DFT results

compound & system & theory & remark & hafnium 4f7/2 core-electron binding energy shift (ΔCEBE) from the same level in the substrate [eV] & Hf 4f7/2 CLS in the initial-state approximation, relative to the substrate peak [eV] & final-state contribution to the Hf 4f7/2 core-level shift relative to the substrate peak [eV] \\
\hline
hydroxylated monoclinic HfO2(-111), with 2.3 terminal OH and 2.3 bridging OH per nm² & Hf atom (in C9H24HfN3O3; bonded to 3 N, and to 2 O of the surface) of the adsorbed product of the step O-Hf(NEtMe)3* + O3 → O-Hf(NEtMe)2(NMeCHMe-OOOH)* (earlier: Hf(NEtMe)4 binds at O-H and loses NEtMe as HNEtMe), coverage 0.76 per nm² & r2SCAN ΔSCF on r2SCAN+rVV10 geometries & its lab check passed, but had no case like this; the product may have lower forms; less sure for a transition metal in a compound & -0.50 & -0.48 & -0.02 \\